Simulation summary

PET-OMAD-S (machine-learned potential) gives PtB (P-3m1) a compression modulus of 198 GPa. WC predicts that ordered Zr0.5Ti0.5Zn5 (C2/m) has a theoretical energy band gap of 0.00 eV. DFT-PBEsol gives Mg4ZrAg (P4/mmm) a cell volume per atom of 20.4 Å³ per atom. DFT-PBEsol predicts that V4MoC4 (I4/m) has a ΔEf of -0.54 eV atom⁻¹. hybrid DFT (HSE06) predicts that Cs3Au2Br (Immm) has a theoretical min. direct gap of 3.268 eV. HSE06+D3(BJ) gives Hf2SiPTe2 (P-4m2) a theoretical energy band gap of 0.00 eV. DFT-PBEsol predicts that Cs5H4F (R-3m) has a compression modulus of 12 GPa. OFR2 predicts that ZrNb2WP4 (Pmm2) (on the lattice of TaNb2WP4) has a density of states within about 0.2 eV of the Fermi energy of 0.346 states/eV per atom. MACE-MPA-0+D3(BJ) (machine-learned potential) predicts that Na2PtS2 (Immm) has a lowest zone-center optical phonon frequency (negative if imaginary) of 83.55 1/cm. DFT (r2SCAN) predicts that SnCu (R-3m) has a ΔEf of 0.21 eV atom⁻¹. vdW-DF-C09 gives BaS3 (P-421m) (+1% biaxial strain in the (001) plane) a strain energy per atom of 1.339 meV atom⁻¹ and an average in-plane stress (tensile positive) of 0.887 GPa. DFT-PBEsol predicts that ZnCd4S2Se3 (R3m) has a cell volume per atom of 25.6 Å³ per atom. DFT (LDA) predicts that 1T-VS2 (-1.2% uniaxial strain along [11-20]) has a magnetic moment of 0.00 μB per atom. optB88-vdW gives Au2InGaS4 (I-4) (remark: doubtful: it includes the strain energy of another functional's geometry) a ΔEf of -0.41 eV atom⁻¹. DFT (r2SCAN) predicts that Pb2BiNbO6 (R3) (remark: doubtful: it includes the strain energy of another functional's geometry) has a ΔEf of -1.81 eV atom⁻¹. r2SCAN+D3(BJ) predicts that TaP (P-62m) has a density of states within about 0.2 eV of the Fermi energy of 0.377 states/eV per atom. DFT (r2SCAN) predicts that LaMg (Cmcm) (on the lattice of LaIn) has a lowest zone-center optical phonon frequency (negative if imaginary) of 44.96 1/cm. MS-B86bl gives BaAg2SiSe4 (I-42m) (+1% biaxial strain in the (001) plane) a strain energy per atom of 1.075 meV atom⁻¹ and an average in-plane stress (tensile positive) of 0.652 GPa. DFT-PBEsol predicts that CaLi2As2 (P-3m1) (on the lattice of CaCu2As2) has a ρ0 × λ (∥ c) of 26.55 10⁻¹⁶ Ω m². DFT (r2SCAN) predicts that ordered Ge0.25Si0.75O2 (Cmmm) has a lattice parameter along the a axis of 5.972 Å, a lattice parameter b of 6.018 Å, a unit-cell parameter c of 5.455 Å, a density ρ of 4.826 g/cm^3 and a mean NN distance of 1.777 Å. hybrid DFT (HSE06) gives YInO2S (P4mm) a theoretical energy band gap of 3.28 eV. hybrid DFT (HSE06) gives MnRhCoSi (F-43m) a theoretical energy band gap of 0.00 eV. DFT-PBEsol predicts that Ru6ZnSi (P4/mmm) (remark: without LO-TO splitting) has a highest-frequency Γ mode without LO–TO splitting of 274 1/cm. DFT (LDA) predicts that Sc3AgGa5 (P-62m) has a density of states within about 0.2 eV of the Fermi energy of 0.408 states/eV per atom.